Calculated properties

At the r²SCAN level, Al3Ni2La in Cmcm shows a resistivity at 300 K of a square wire 8 nm wide in r2SCAN of 32.8 μΩ cm.
At the r²SCAN level, IrSrGe3 in I4mm shows a resistivity at 300 K of a square wire 8 nm wide in r2SCAN of 34.6 μΩ cm.
According to r²SCAN, Al2GaPt2 in P-3m1 has a resistivity at 300 K of a square wire 8 nm wide in r2SCAN of 20.2 μΩ cm.
At the r²SCAN level, Pt4Zn3Al in I4/mmm shows a resistivity at 300 K of a square wire 8 nm wide in r2SCAN of 10.9 μΩ cm.
According to r²SCAN, IrRhBaP2 in I-4m2 has a resistivity at 300 K of a square wire 8 nm wide in r2SCAN of 46.2 μΩ cm.
According to r²SCAN, Sn4As3 in R-3m has a resistivity at 300 K of a square wire 8 nm wide in r2SCAN of 37.2 μΩ cm.
At the r²SCAN level, 1T-NiTe2 shows a resistivity at 300 K of a square wire 8 nm wide in r2SCAN of 42.8 μΩ cm.
According to r²SCAN, RuZr6Sb2 in P-62m has a resistivity at 300 K of a square wire 8 nm wide in r2SCAN of 66.7 μΩ cm.
At the r²SCAN level, ScBH in R-3m shows a resistivity at 300 K of a square wire 8 nm wide in r2SCAN of 32.9 μΩ cm.
At the r²SCAN level, TlSc3N in Pm-3m shows a resistivity at 300 K of a square wire 8 nm wide in r2SCAN of 44.0 μΩ cm.
According to r²SCAN, La2CaSi2Te2 in P-3m1 has a resistivity at 300 K of a square wire 8 nm wide in r2SCAN of 51.4 μΩ cm.
According to r²SCAN, Cu2YLi2As2 in R-3m has a resistivity at 300 K of a square wire 8 nm wide in r2SCAN of 75.7 μΩ cm.
According to r²SCAN, LuPd2Sn in Fm-3m has a resistivity at 300 K of a square wire 8 nm wide in r2SCAN of 59.7 μΩ cm.
At the r²SCAN level, SnZnSc in P63/mmc shows a resistivity at 300 K of a square wire 8 nm wide in r2SCAN of 68.1 μΩ cm.
At the r²SCAN level, Al4WLi3 in Im-3m shows a resistivity at 300 K of a square wire 8 nm wide in r2SCAN of 41.8 μΩ cm.
At the r²SCAN level, Zn3Ni2 in P4/m shows a resistivity at 300 K of a square wire 8 nm wide in r2SCAN of 12.3 μΩ cm.
According to r²SCAN, YCu3Ga2 in Cmmm has a resistivity at 300 K of a square wire 8 nm wide in r2SCAN of 21.0 μΩ cm.
At the r²SCAN level, CuTiSiAs in P4/nmm shows a resistivity at 300 K of a square wire 8 nm wide in r2SCAN of 47.8 μΩ cm.
According to r²SCAN, AlB2-type NbB2 in P6/mmm has a resistivity at 300 K of a square wire 8 nm wide in r2SCAN of 17.3 μΩ cm.
According to r²SCAN, SrMg2Pt2 in I4/mmm has a resistivity at 300 K of a square wire 8 nm wide in r2SCAN of 10.7 μΩ cm.
According to r²SCAN, NaMg2CdIn2 in P4/mmm has a resistivity at 300 K of a square wire 8 nm wide in r2SCAN of 12.9 μΩ cm.
At the r²SCAN level, CuYSi in P63/mmc shows a resistivity at 300 K of a square wire 8 nm wide in r2SCAN of 66.6 μΩ cm.
At the r²SCAN level, Cu2HfSi2 in I4/mmm shows a resistivity at 300 K of a square wire 8 nm wide in r2SCAN of 54.6 μΩ cm.
At the r²SCAN level, Rh2BaP2 in I4/mmm shows a resistivity at 300 K of a square wire 8 nm wide in r2SCAN of 42.6 μΩ cm.
At the r²SCAN level, In4Pt2Li in P4/mmm shows a resistivity at 300 K of a square wire 8 nm wide in r2SCAN of 18.9 μΩ cm.
At the r²SCAN level, MnTcTa2 in Fm-3m shows a resistivity at 300 K of a square wire 8 nm wide in r2SCAN of 24.9 μΩ cm.
According to r²SCAN, TiLi5B4 in R-3m has a resistivity at 300 K of a square wire 8 nm wide in r2SCAN of 19.2 μΩ cm.
According to r²SCAN, β-MgPd3 in Pm-3m has a resistivity at 300 K of a square wire 8 nm wide in r2SCAN of 20.1 μΩ cm.
According to r²SCAN, β-MoGe2 in I4/mmm has a resistivity at 300 K of a square wire 8 nm wide in r2SCAN of 38.9 μΩ cm.
According to r²SCAN, AlPd3Ca2 in R-3m has a resistivity at 300 K of a square wire 8 nm wide in r2SCAN of 21.7 μΩ cm.
At the r²SCAN level, PrNi2Si2 in I4/mmm shows a resistivity at 300 K of a square wire 8 nm wide in r2SCAN of 21.3 μΩ cm.
At the r²SCAN level, AlZn2Lu in Fm-3m shows a resistivity at 300 K of a square wire 8 nm wide in r2SCAN of 35.8 μΩ cm.